Simulation summary

Task: estimate the BEEF-vdW result for Ni₅Sn in No. 12 (spins ferromagnetic).
Answer: calculated E_gap 0.0 eV

Task: estimate the PBEsol+DMFT result for Br₃CsPd in No. 194 (on the lattice of CsNiBr3).
Answer: calculated E_gap 0.3 eV

Q: What does GGA-PBEsol give for Np in No. 129 (+1% biaxial strain in the (001) plane) (remark: without LO-TO splitting)?
A: The highest-frequency Γ mode without LO–TO splitting is 141 cm⁻¹.

Task: estimate the MACE-MPA-0 (machine-learned potential) result for As₅Ga₃In₃P in No. 146 (+1% uniaxial strain along [0001], other dimensions held).
Answer: E_strained − E_unstrained 0.946 meV atom⁻¹ and uniaxial stress σ (positive in tension) 1.145 GPa

Q: What does GGA-PBEsol give for Heusler TiFe2Sn in Fm-3m?
A: The bulk modulus B0 is 208 GPa.

Q: What does DFT-LDA give for PbTiAs2O8 in C2/m?
A: The atomic volume is 13 A^3/atom.

Q: What does GGA-PBEsol give for MoO₁₂W₃ in No. 107 (+1% biaxial strain in the (110) plane) (remark: doubtful)?
A: The directional harmonic mean hole mass ⟨1/mh*⟩⁻¹ is 1.643 m0.

Q: What does GGA-PBEsol give for Ag₂GeHgOSTe₂ in No. 1?
A: The longest Ag bond length in the first coordination shell is 2.962 Å.